First-principles data

At the r2SCAN level, YTiCu3Pd3 (Pm) shows a crystallographic density D<sub>x</sub> of 8.797 g/cm^3, a mean nearest-neighbour distance of 2.606 Å, a unit-cell parameter a of 5.013 Å, a b of 4.476 Å, a lattice parameter c of 5.441 Å and a lattice parameter β (conventional cell) of 91.42 °.
According to r2SCAN, La<sub>3</sub>GaB (C2/m) has a crystallographic density D<sub>x</sub> of 6.201 g/cm^3, a mean nearest-neighbour distance of 2.718 Å, a unit-cell parameter a of 15.79 Å, a lattice parameter β (conventional cell) of 90.67 ° and a mean interatomic distance between boron and its 6 nearest neighbouring atoms of 2.806 Å.
At the r2SCAN level, Mo<sub>3</sub>AsP<sub>2</sub> (R32) shows a crystallographic density D<sub>x</sub> of 7.832 g/cm^3, a mean nearest-neighbour distance of 2.471 Å, a unit-cell parameter a of 5.675 Å, a lattice parameter c of 9.685 Å, a mean interatomic distance between phosphorus and its 6 nearest neighbouring atoms of 2.477 Å and a mean interatomic distance between arsenic and its 6 nearest neighbouring atoms of 2.507 Å.
According to PBEsol, Ti2Nb2Mo2CoCu (P-4m2) has a crystallographic density D<sub>x</sub> of 8.333 g/cm^3, a mean nearest-neighbour distance of 2.671 Å, a mean interatomic distance between cobalt and its 8 nearest neighbouring atoms of 2.666 Å and a mean interatomic distance between copper and its 8 nearest neighbouring atoms of 2.698 Å.
According to r2SCAN, VFe<sub>8</sub> (I4/mmm) (remark: doubtful) has a crystallographic density D<sub>x</sub> of 7.800 g/cm^3, a mean nearest-neighbour distance of 2.468 Å, a unit-cell parameter a of 8.525 Å, a lattice parameter c of 2.916 Å and a mean interatomic distance between iron and its 8 nearest neighbouring atoms of 2.481 Å.
At the r2SCAN level, CaAg2SnGe (Cmcm) shows a crystallographic density D<sub>x</sub> of 6.596 g/cm^3, a mean nearest-neighbour distance of 2.770 Å, a unit-cell parameter a of 6.385 Å, a b of 11.28 Å, a lattice parameter c of 6.250 Å and a mean interatomic distance between germanium and its 5 nearest neighbouring atoms of 2.629 Å.
At the r2SCAN level, ScNi<sub>2</sub>Pt<sub>3</sub> (Cmmm) shows a crystallographic density D<sub>x</sub> of 13.42 g/cm^3, a mean nearest-neighbour distance of 2.558 Å, a unit-cell parameter a of 4.831 Å, a b of 8.885 Å, a lattice parameter c of 4.309 Å and a mean interatomic distance between nickel and its 6 nearest neighbouring atoms of 2.501 Å.
According to HSE06, BaCa<sub>3</sub>La<sub>2</sub>Nb<sub>2</sub>O<sub>12</sub> (Pm) has a crystallographic density D<sub>x</sub> of 5.169 g/cm^3, a mean nearest-neighbour distance of 2.113 Å, a unit-cell parameter a of 5.887 Å, a b of 5.949 Å, a lattice parameter c of 8.383 Å and a lattice parameter β (conventional cell) of 92.28 °.
At the HSE06 level, As2Se3 (Pnma) shows a crystallographic density D<sub>x</sub> of 4.796 g/cm^3, a mean nearest-neighbour distance of 2.409 Å, a unit-cell parameter a of 12.75 Å, a b of 3.706 Å, a lattice parameter c of 11.34 Å and a mean interatomic distance between arsenic and its 7 nearest neighbouring atoms of 2.976 Å. When As2Se3 (amorphous, glass) is measured, the density is 4.64 g/cm³.
At the HSE06 level, Cs<sub>2</sub>MgSn (Cmcm) shows a crystallographic density D<sub>x</sub> of 3.509 g/cm^3, a mean nearest-neighbour distance of 3.445 Å, a unit-cell parameter a of 12.19 Å, a b of 9.137 Å, a lattice parameter c of 6.946 Å and a mean interatomic distance between tin and its 2 nearest neighbouring atoms of 2.792 Å.
At the HSE06 level, Na<sub>2</sub>AgAuPb<sub>2</sub>Se<sub>4</sub> (P-1) shows a crystallographic density D<sub>x</sub> of 6.401 g/cm^3, a mean nearest-neighbour distance of 2.647 Å, a unit-cell parameter a of 4.970 Å, a b of 7.297 Å, a lattice parameter c of 7.880 Å and a mean interatomic distance between gold and its 2 nearest neighbouring atoms of 2.415 Å.
According to r2SCAN, Ge<sub>3</sub>C (Imm2) has a crystallographic density D<sub>x</sub> of 5.606 g/cm^3, a mean nearest-neighbour distance of 2.024 Å, a unit-cell parameter a of 3.580 Å, a b of 12.04 Å, a lattice parameter c of 6.316 Å and a mean interatomic distance between germanium and its 4 nearest neighbouring atoms of 2.294 Å.